compound & case & theory & remark & number of s electrons gained within the atom's sphere on introducing the defect \\
\hline
a-InGaO (In:Ga = 1:5) & Ga atom (with a share of the trapped electrons; neighbours O at 1.90, 1.91 and 1.92 Å; H at 2.17 Å; nearest metal Ga at 2.38 Å; 1.44 Å from the defect) at an O vacancy holding one H (charge -1; as H on metal; the missing O was bonded to 1 In and 2 Ga; nearest metals Ga at 1.4 Å, Ga at 1.6 Å, In at 2.4 Å, Ga at 2.8 Å and Ga at 3.4 Å) & r2SCAN & a learned potential made the glass; metals trap two of the electrons, and in HSE06 such forms are almost never as stable as charge +1 & 0.13 \\